DFT results

According to ωB97M-V/SMD//B3LYP-D4, the intermediate in the aqueous oxidation of the Ge-Si bond of Ge(SiH3)(OH)2-SiH3 (a cluster model of SiGe) by ClO⁻ (3 further explicit waters, etchant at 1 mol/L, multistep oxidation; at this point: with the bond whole) has a Ge-Si Wiberg bond order (bond to the leaving group) of 0.85, an intrinsic atomic orbital charge on the central Ge of 0.81 e and an intrinsic atomic orbital charge on the leaving Si of 0.51 e. At the ωB97M-V/SMD//B3LYP-D4 level, the first transition state in the aqueous oxidation of the Ge-Si bond of Ge(SiH3)(OH)2-SiH3 (a cluster model of SiGe) by HO2⁻ (4 further explicit waters, etchant at 1 mol/L, multistep oxidation; at this point: Si-O forms) shows a Ge-Si Wiberg bond order (bond to the leaving group) of 0.93, an intrinsic atomic orbital charge on the central Ge of 0.81 e and an intrinsic atomic orbital charge on the leaving Si of 0.49 e. According to ωB97M-V/SMD//B3LYP-D4, the second transition state in the aqueous oxidation of the Ge-Si bond of GeHF2-SiH3 (a cluster model of SiGe) by H2O2 (3 further explicit waters, etchant at 1 mol/L, multistep oxidation; at this point: Ge-Si breaks and H transfer) has a Ge-Si Wiberg bond order (bond to the leaving group) of 0.49, an intrinsic atomic orbital charge on the central Ge of 0.80 e and an intrinsic atomic orbital charge on the leaving Si of 0.79 e. At the ωB97M-V/SMD//B3LYP-D4 level, the intermediate in the aqueous oxidation of the Ge-Si bond of GeH2(SiH3)-SiH3 (a cluster model of SiGe) by HO2⁻ (2 further explicit waters, etchant at 1 mol/L, multistep oxidation; at this point: with the bond whole) shows a Ge-Si Wiberg bond order (bond to the leaving group) of 0.69, an intrinsic atomic orbital charge on the central Ge of -0.14 e and an intrinsic atomic orbital charge on the leaving Si of 0.72 e. According to ωB97M-V/SMD//B3LYP-D4, the intermediate in the aqueous cleavage of the Ge-Si bond of Ge(SiH3)(OH)2-SiH3 (a cluster model of SiGe) by HF with acetic acid (3 further explicit waters, etchant at 1 mol/L, its parts already together, associative path; at this point: adduct) has a Ge-Si Wiberg bond order (bond to the leaving group) of 0.93, an intrinsic atomic orbital charge on the central Ge of 0.90 e, an intrinsic atomic orbital charge on the leaving Si of 0.41 e and a Ge-F Wiberg bond order (new bond) of 0.38. At the ωB97M-V/SMD//B3LYP-D4 level, the first intermediate in the aqueous oxidation of the Ge-Si bond of GeH(OH)2-SiH3 (a cluster model of SiGe) by H2O2 (3 further explicit waters, etchant at 1 mol/L, multistep oxidation; at this point: with the bond whole) shows a Ge-Si Wiberg bond order (bond to the leaving group) of 0.87, an intrinsic atomic orbital charge on the central Ge of 0.90 e and an intrinsic atomic orbital charge on the leaving Si of 0.61 e. At the ωB97M-V/SMD//B3LYP-D4 level, transition state 1 in the aqueous-phase Ge–Si scission of the SiGe model cluster Ge(SiH3)2F-SiH3 by HF (3 further explicit waters, etchant at 1 mol/L, associative path; at this point: Ge-F forms and H transfer) shows a Ge-Si Wiberg bond order (bond to the leaving group) of 0.97, an intrinsic atomic orbital charge on the central Ge of 0.39 e, an intrinsic atomic orbital charge on the leaving Si of 0.44 e and a Ge-F Wiberg bond order (forming bond) of 0.15. At the ωB97M-V/SMD//B3LYP-D4 level, the second intermediate in the aqueous oxidation of the Ge-Si bond of Ge(GeH3)(SiH3)(OH)-SiH3 (a cluster model of SiGe) by peracetic acid (3 further explicit waters, etchant at 1 mol/L, multistep oxidation; at this point: with the bond whole) shows a Ge-Si Wiberg bond order (bond to the leaving group) of 0.86, an intrinsic atomic orbital charge on the central Ge of 0.25 e and an intrinsic atomic orbital charge on the leaving Si of 0.61 e.